DFT results

a 3-atom Au cluster on bare AlN(10-10), lowest form found, unreacted with the surface | r²SCAN+rVV10 (remark: this method missed its lab check) | binding energy per atom against isolated adatoms (positive if bound) 0.61 eV | energy to detach one atom as an isolated adatom 0.59 eV | energy per atom relative to the bulk metal 0.78 eV | binding energy per atom against free atoms (positive if bound) 3.04 eV
Zn_4 cluster on the clean Ti-terminated TiN(111) surface, minimum-energy configuration found, non-reacted with the surface | RPBE (remark: the same calculation in r2SCAN+rVV10 missed its lab check; a larger cell may hold a lower, longer shape; the slab's magnetism may be an artefact) | binding energy per atom against isolated adatoms (positive if bound) 0.08 eV | energy to detach one atom as an isolated adatom 0.10 eV | energy per atom relative to the bulk metal -0.55 eV | binding energy per atom against free atoms (positive if bound) 1.29 eV | energy to split into adsorbed clusters of 2 and 2 atoms 0.17 eV
a 5-atom Ta cluster on monolayer h-BN, lowest form found, unreacted with the surface | r²SCAN+rVV10 (remark: this method missed its lab check) | binding energy per atom against isolated adatoms (positive if bound) 4.07 eV | energy to detach one atom as an isolated adatom 5.45 eV | energy per atom relative to the bulk metal 3.43 eV | binding energy per atom against free atoms (positive if bound) 4.87 eV | energy to split into adsorbed clusters of 3 and 2 atoms 5.74 eV
Ir6 adsorbed on single-layer 1T-PtSe2, minimum-energy configuration found, non-reacted with the surface | r²SCAN+rVV10 (remark: this method missed its lab check; rests on an intact structure that is metastable against reacting with the surface) | binding energy per atom against isolated adatoms (positive if bound) 1.98 eV | energy per atom relative to the bulk metal 2.71 eV | binding energy per atom against free atoms (positive if bound) 4.87 eV | energy to split into adsorbed clusters of 4 and 2 atoms 3.67 eV | energy to split into adsorbed clusters of 3 and 3 atoms 4.06 eV
a 5-atom Co cluster on bare cubic TaN(100), distorted, lowest form found, unreacted with the surface | PBEsol (remark: the same calculation in r2SCAN+rVV10 missed its lab check; a soft, vacancy-free slab, unlike the real crystal) | binding energy per atom against isolated adatoms (positive if bound) 0.74 eV | energy to detach one atom as an isolated adatom 1.18 eV | energy per atom relative to the bulk metal 1.18 eV | binding energy per atom against free atoms (positive if bound) 4.64 eV | energy to split into adsorbed clusters of 3 and 2 atoms 1.31 eV
5-atom Ir nucleus on a Ru(0001) substrate, minimum-energy configuration found, non-reacted with the surface | RPBE (remark: the same calculation in r2SCAN+rVV10 missed its lab check; a larger cell may hold a lower, longer shape) | binding energy per atom against isolated adatoms (positive if bound) 0.43 eV | energy to detach one atom as an isolated adatom 0.76 eV | energy per atom relative to the bulk metal 0.67 eV | binding energy per atom against free atoms (positive if bound) 5.86 eV | energy to split into adsorbed clusters of 3 and 2 atoms 0.96 eV
Ir_3 supported on non-terminated Si(100) with a p(2×2) buckled-dimer structure, most stable isomer identified, with any surface reaction | rev-vdW-DF2 (remark: the same calculation in r2SCAN+rVV10 missed its lab check; an atom lies within the surface; includes the cost of raising sunken adatoms to the surface; it reacts with the surface, and a lower structure may well be missing) | binding energy per atom against isolated adatoms (positive if bound) 1.16 eV
supported cluster of 4 platinum atoms on bare β-Mo2N(001), minimum-energy configuration found, non-reacted with the surface | PBEsol (remark: the same calculation in r2SCAN+rVV10 missed its lab check; a much lower form may have been missed) | binding energy per atom against isolated adatoms (positive if bound) -0.14 eV | energy per atom relative to the bulk metal 0.13 eV
3-atom Sb cluster on the bare (001) surface of tetragonal, β-Mo2N-type W2N, minimum-energy configuration found, non-reacted with the surface | r²SCAN+rVV10 (remark: this method missed its lab check; the slab's magnetism may be an artefact; the surface is metastable, as it has a lower form) | binding energy per atom against isolated adatoms (positive if bound) -0.82 eV | energy to detach one atom as an isolated adatom -0.15 eV | binding energy per atom against free atoms (positive if bound) 4.30 eV
3-atom Ti cluster on the bare TiC(100) surface, minimum-energy configuration found, non-reacted with the surface | RPBE (remark: the same calculation in r2SCAN+rVV10 missed its lab check) | binding energy per atom against isolated adatoms (positive if bound) 0.44 eV | energy to detach one atom as an isolated adatom 0.80 eV | energy per atom relative to the bulk metal 0.81 eV | binding energy per atom against free atoms (positive if bound) 4.01 eV
a 2-atom Cu cluster on W(110), lowest form found, unreacted with the surface | RPBE (remark: the same calculation in r2SCAN+rVV10 missed its lab check) | binding energy per atom against isolated adatoms (positive if bound) 0.07 eV | energy to detach one atom as an isolated adatom 0.13 eV | energy per atom relative to the bulk metal -0.10 eV | binding energy per atom against free atoms (positive if bound) 3.14 eV
a 2-atom Pt cluster on hydroxylated α-Al2O3(0001), with 15.3 bridging OH per nm², lowest form found, unreacted with the surface | HSE06+D3(BJ)//r²SCAN+rVV10 (remark: the same calculation in r2SCAN+rVV10 missed its lab check) | binding energy per atom against isolated adatoms (positive if bound) 0.67 eV | energy to detach one atom as an isolated adatom 1.35 eV | binding energy per atom against free atoms (positive if bound) 2.46 eV